Simulation summary

Calculations on NiAs-type BaO (No. 194) with PET-MAD-S 1.6 (machine-learned potential) yield a volume of 20.6 Å³ per atom. Calculations on Ru₇Co (No. 225) ((001) in-plane biaxial strain of -0.8%) with DFT-PBEsol yield a N(E) within ~0.2 eV of EF of 1.038 states/eV per atom, a strain energy of 2.916 meV/atom and a mean in-plane stress σ∥ (positive = tensile) of -4.587 GPa. Calculations on CdInAsTe (No. 160) with DFT (r2SCAN) (remark: without LO-TO splitting) yield a top zone-centre optical mode of 202 cm-1. Calculations on V4W3 (I4/mmm) (+3.6% shear strain between [110] and [001]) with DFT (r2SCAN) yield a N(E) within ~0.2 eV of EF of 0.959 states/eV per atom, a strain energy of 0.593 meV/atom and a shear stress σs of 1.070 GPa. With GAM, we obtain for In5GaN2As4 (Cm) (-1% biaxial strain in the (010) plane) a strain energy of 1.772 meV/atom and a mean in-plane stress σ∥ (positive = tensile) of -1.004 GPa. With hybrid DFT (HSE06), we obtain for Cu₂ZnSiS₂Se₂ (No. 42) (pressurized to 8 GPa) a calculated Eg of 2.38 eV. With GW (G0W0@r2SCAN), we obtain for LiNbRuSi (F-43m) a calculated Eg of 0.45 eV. With DFT (r2SCAN), we obtain for GaAlN₂ (No. 29) a length of lattice vector a of 5.447 Å, a lattice constant b of 6.291 Å, a unit-cell parameter c of 5.091 Å, a D_calc of 4.749 g/cc and a ⟨dNN⟩ of 1.899 Å. Calculations on SC16 GaAs (No. 205) ([110] axis strained uniaxially by -1%) with DFT-PBEsol yield a strain energy of 0.653 meV/atom and a uniaxial stress (tension positive) of -1.069 GPa. With DFT-PBEsol, we obtain for Si₅GeSn₄ (No. 160) ((101̄0) in-plane biaxial strain of +1%) a N(E) within ~0.2 eV of EF of 0.027 states/eV per atom, a strain energy of 2.009 meV/atom and a mean in-plane stress σ∥ (positive = tensile) of 1.295 GPa. Calculations on Ga₆AlAsSb₆ (No. 44) with GAM yield an E_form of -0.11 eV per atom. Calculations on Nb2SSeTe2 (P3m1) (P3m1 order with 10% unlike pairs) with optB88-vdW (remark: doubtful: it includes the strain energy of another functional's geometry) yield an energy measured from that of the P3m1 ordering with an unlike-pair fraction of 0% of -4.212 meV/atom. With DFT (LDA), we obtain for MnAu₄CuGa₂ (No. 123) (in the unit cell of MnRh₄CuGa₂) a N(E) within ~0.2 eV of EF of 0.381 states/eV per atom, a spin polarization P close to the Fermi level of -19.83 % and a maximum local spin moment of 2.999 μB. Calculations on LaAgSbF (No. 129) (in the unit cell of LaAgAsF) with DFT-PBEsol yield a calculated Eg of 0.00 eV. Calculations on Co₂Ag₂Cu₃ (No. 160) (pressurized to 9 GPa) with DFT-PBEsol yield a volume of 12.1 Å³ per atom. Calculations on FeCu₂Ga₃ (No. 123) with hybrid DFT (HSE06) yield an elastic modulus C33 of 171.8 GPa, an elastic modulus C44 of 73.92 GPa, a Poisson's ratio (Voigt–Reuss–Hill average) of 0.309, a polycrystalline longitudinal sound velocity of 4.994 km/s, a speed of sound (shear waves, polycrystal) of 2.627 km/s and a θD from elastic constants of 373.4 K.